Computed values

DFT (r2SCAN) gives an In atom (neighbours O at 2.11, 2.15, 2.33 and 2.34 Å; nearest metal Ga at 2.95 Å; 1.94 Å from the defect) with the most spin in its sphere at an O vacancy (charge +1; the missing O was bonded to 1 In, 1 Ga and 2 Zn; nearest metals In at 1.9 Å, Zn at 2.3 Å, Zn at 2.4 Å, Ga at 2.7 Å and Zn at 3.6 Å) in a-InGaZnO4 at a low density of 5.24 g/cm³ (remark: not checked against measurements; a learned potential made the glass; this method's Ga and In couplings were 30 to 70% too small in two measured radicals; the isotropic part lacks core polarization; this form is never the stable one in HSE06) a Fermi contact term for ¹¹⁵In of 5544 MHz, an A_min(¹¹⁵In) (hyperfine principal value of smallest magnitude) of 5461 MHz, a ¹¹⁵In A-tensor principal value (middle by absolute value) of 5468 MHz and a principal value of A(¹¹⁵In) with the largest magnitude of 5702 MHz.